Calculations on Ba3PCl3 in Pm-3m with r²SCAN yield a mean electron mass of 0.44 electron masses. Calculations on PtZnF4 in I-4 with PBEsol yield a mean electron mass of 1.88 electron masses. Calculations on SrLa₂ZrO₆ in No. 146 with WC yield a mean electron mass of 0.61 electron masses. Calculations on Na₂TeF₆ in No. 162 with TASK yield a mean electron mass of 1.79 electron masses.